When chromium diffusion by exchange with a vacancy in cubic cobalt disilicide [Fm3̄m, cubic] (Co-site substitutional–vacancy pair, vacancy also on the Co site) is calculated with optB86b-vdW on r²SCAN geometries (remark: not checked against measurements), the solute–vacancy binding energy (positive = attractive) is 1.12 eV.
We ran PBEsol on r²SCAN geometries on iridium diffusion by exchange with a vacancy in cubic ScAl [Pm3̄m, cubic] (Al-site substitutional–vacancy pair, vacancy also on the Al site) (remark: not checked against measurements) and found that its solute–vacancy binding energy (positive = attractive) is 0.31 eV.
When Cu migration by the vacancy mechanism in RhAl [Pm-3m] (on Al's site, paired with a vacancy of Al) is calculated with PBEsol on r²SCAN geometries (remark: not checked against measurements), the solute–vacancy binding energy (positive = attractive) is -0.14 eV.
When beryllium diffusion by exchange with a vacancy in hexagonal tungsten carbide [P6̄m2, hexagonal] (C-site substitutional–vacancy pair, vacancy also on the C site) is calculated with PBEsol on r²SCAN geometries (remark: not checked against measurements), the solute–vacancy binding energy (positive = attractive) is 0.36 eV.
We ran PBEsol on r²SCAN geometries on copper diffusion by exchange with a vacancy in orthorhombic iridium monosilicide [Pnma, orthorhombic] (substitutional on the Si site, paired with a Si vacancy, b < a < c setting) (remark: not checked against measurements) and found that its solute–vacancy binding energy (positive = attractive) is 0.13 eV.
We ran RPBE on r²SCAN geometries on Rh migration by the vacancy mechanism in TiAlN2 [I41/amd] (an ordered alloy, on N's site, paired with a vacancy of N) (remark: not checked against measurements) and found that its solute–vacancy binding energy (positive = attractive) is 0.95 eV.
We ran RPBE on r²SCAN geometries on rhenium diffusion by exchange with a vacancy in cubic ruthenium monosilicide [Pm3̄m, cubic] (Ru-site substitutional–vacancy pair, vacancy also on the Ru site) (remark: not checked against measurements) and found that its solute–vacancy binding energy (positive = attractive) is -0.12 eV.
When Pd migration by the vacancy mechanism in W2C [P-31m] (on W's site, paired with a vacancy of W) is calculated with optB86b-vdW on r²SCAN geometries (remark: not checked against measurements), the solute–vacancy binding energy (positive = attractive) is 0.27 eV.
When lanthanum diffusion by exchange with a vacancy in cubic tantalum carbide [Fm3̄m, cubic] (Ta-site substitutional–vacancy pair, vacancy also on the Ta site) is calculated with DFT-r2SCAN (remark: not checked against measurements), the solute–vacancy binding energy (positive = attractive) is -0.03 eV.
We ran PBEsol on r²SCAN geometries on lithium diffusion by exchange with a vacancy in cubic titanium carbide [Fm3̄m, cubic] (Ti-site substitutional–vacancy pair, vacancy also on the Ti site) (remark: not checked against measurements) and found that its solute–vacancy binding energy (positive = attractive) is 1.67 eV.
We ran optB86b-vdW on r²SCAN geometries on titanium diffusion by exchange with a vacancy in trigonal Ni₂Al₃ [P3̄m1, trigonal] (Ni-site substitutional–vacancy pair, vacancy also on the Ni site) (remark: not checked against measurements) and found that its solute–vacancy binding energy (positive = attractive) is 1.25 eV.
We ran DFT-r2SCAN on indium diffusion by exchange with a vacancy in hexagonal niobium nitride [P6̄m2, hexagonal] (Nb-site substitutional–vacancy pair, vacancy also on the Nb site) (remark: not checked against measurements) and found that its solute–vacancy binding energy (positive = attractive) is 0.58 eV.
When platinum diffusion by exchange with a vacancy in trigonal tantalum hemicarbide [P3̄m1, trigonal] (Ta-site substitutional–vacancy pair, vacancy also on the Ta site) is calculated with optB86b-vdW on r²SCAN geometries (remark: not checked against measurements; the host rearranges differently round the pair and the lone vacancy), the solute–vacancy binding energy (positive = attractive) is 1.08 eV.
We ran RPBE on r²SCAN geometries on tin diffusion by exchange with a vacancy in hexagonal titanium silicon carbide [P6₃/mmc, hexagonal] (Si-site substitutional–vacancy pair, vacancy also on the Si site) (remark: not checked against measurements) and found that its solute–vacancy binding energy (positive = attractive) is 0.01 eV.
When calcium diffusion by exchange with a vacancy in cubic scandium trialuminide [Pm3̄m, cubic] (Al-site substitutional–vacancy pair, vacancy also on the Al site) is calculated with optB86b-vdW on r²SCAN geometries (remark: not checked against measurements), the solute–vacancy binding energy (positive = attractive) is 0.45 eV.
When bismuth diffusion by exchange with a vacancy in cubic ruthenium aluminide [Pm3̄m, cubic] (Ru-site substitutional–vacancy pair, vacancy also on the Ru site) is calculated with DFT-r2SCAN (remark: not checked against measurements; may not be converged with the cell's size), the solute–vacancy binding energy (positive = attractive) is 0.33 eV.
When zirconium diffusion by exchange with a vacancy in cubic hafnium carbide [Fm3̄m, cubic] (Hf-site substitutional–vacancy pair, vacancy also on the Hf site) is calculated with DFT-r2SCAN (remark: not checked against measurements), the solute–vacancy binding energy (positive = attractive) is 0.07 eV.
We ran RPBE on r²SCAN geometries on gold diffusion by exchange with a vacancy in orthorhombic rhodium silicide [Pnma, orthorhombic] (substitutional on the Si site, paired with a Si vacancy, b < a < c setting) (remark: not checked against measurements) and found that its solute–vacancy binding energy (positive = attractive) is 0.56 eV.
We ran optB86b-vdW on r²SCAN geometries on palladium diffusion by exchange with a vacancy in hexagonal molybdenum monocarbide [P6̄m2, hexagonal] (Mo-site substitutional–vacancy pair, vacancy also on the Mo site) (remark: not checked against measurements) and found that its solute–vacancy binding energy (positive = attractive) is 0.72 eV.
We ran RPBE on r²SCAN geometries on iridium diffusion by exchange with a vacancy in cubic niobium carbide [Fm3̄m, cubic] (C-site substitutional–vacancy pair, vacancy also on the C site) (remark: not checked against measurements; the ideal crystal is unstable in this method) and found that its solute–vacancy binding energy (positive = attractive) is 0.03 eV.
When potassium diffusion by exchange with a vacancy in tetragonal dititanium nitride [P4₂/mnm, tetragonal] (Ti-site substitutional–vacancy pair, vacancy also on the Ti site) is calculated with optB86b-vdW on r²SCAN geometries (remark: not checked against measurements; the host rearranges differently round the pair and the lone vacancy), the solute–vacancy binding energy (positive = attractive) is 1.58 eV.
We ran PBEsol on r²SCAN geometries on nickel diffusion by exchange with a vacancy in hexagonal hafnium diboride [P6/mmm, hexagonal] (Hf-site substitutional–vacancy pair, vacancy also on the Hf site) (remark: not checked against measurements; may not be converged with the cell's size) and found that its solute–vacancy binding energy (positive = attractive) is -0.28 eV.
When rhodium diffusion by exchange with a vacancy in hexagonal zirconium diboride [P6/mmm, hexagonal] (Zr-site substitutional–vacancy pair, vacancy also on the Zr site) is calculated with optB86b-vdW on r²SCAN geometries (remark: not checked against measurements; may not be converged with the cell's size), the solute–vacancy binding energy (positive = attractive) is 0.49 eV.
We ran optB86b-vdW on r²SCAN geometries on rhodium diffusion by exchange with a vacancy in orthorhombic titanium disilicide [Cmcm, orthorhombic] (substituting for Ti, with an Ti vacancy partner, cell setting a < c < b) (remark: not checked against measurements) and found that its solute–vacancy binding energy (positive = attractive) is 0.10 eV.
When calcium diffusion by exchange with a vacancy in hexagonal vanadium nitride [P6̄m2, hexagonal] (V-site substitutional–vacancy pair, vacancy also on the V site) is calculated with DFT-r2SCAN (remark: not checked against measurements; a structure wasn't relaxed in its final electronic state), the solute–vacancy binding energy (positive = attractive) is 0.82 eV.
When gold diffusion by exchange with a vacancy in tetragonal iridium oxide [P4₂/mnm, tetragonal] (Ir-site substitutional–vacancy pair, vacancy also on the Ir site) is calculated with DFT-r2SCAN (remark: not checked against measurements; a structure wasn't relaxed in its final electronic state), the solute–vacancy binding energy (positive = attractive) is 0.18 eV.
When Ga migration by the vacancy mechanism in NbB2 [P6/mmm] (on Nb's site, paired with a vacancy of Nb) is calculated with PBEsol on r²SCAN geometries (remark: not checked against measurements), the solute–vacancy binding energy (positive = attractive) is 0.27 eV.
When potassium diffusion by exchange with a vacancy in cubic zirconium carbide [Fm3̄m, cubic] (Zr-site substitutional–vacancy pair, vacancy also on the Zr site) is calculated with optB86b-vdW on r²SCAN geometries (remark: not checked against measurements), the solute–vacancy binding energy (positive = attractive) is 4.10 eV.
When scandium diffusion by exchange with a vacancy in cubic nickel monoaluminide [Pm3̄m, cubic] (Ni-site substitutional–vacancy pair, vacancy also on the Ni site) is calculated with RPBE on r²SCAN geometries (remark: not checked against measurements), the solute–vacancy binding energy (positive = attractive) is 0.19 eV.
We ran PBEsol on r²SCAN geometries on platinum diffusion by exchange with a vacancy in orthorhombic dimolybdenum carbide [Pbcn, orthorhombic] (substituting for Mo, with an Mo vacancy partner, cell setting a < c < b) (remark: not checked against measurements) and found that its solute–vacancy binding energy (positive = attractive) is 0.49 eV.
We ran PBEsol on r²SCAN geometries on tin diffusion by exchange with a vacancy in trigonal divanadium nitride [P3̄1m, trigonal] (V-site substitutional–vacancy pair, vacancy also on the V site) (remark: not checked against measurements; the host rearranges differently round the pair and the lone vacancy) and found that its solute–vacancy binding energy (positive = attractive) is 1.41 eV.
We ran DFT-r2SCAN on La migration by the vacancy mechanism in RuTi [Pm-3m] (starting from La on Ru's site and a vacancy of Ru, whose lowest pair has La moved to Ti's site) (remark: not checked against measurements; a structure wasn't relaxed in its final electronic state; may not be converged with the cell's size; the host rearranges differently round the pair and the lone vacancy) and found that its solute–vacancy binding energy (positive = attractive) is 1.47 eV.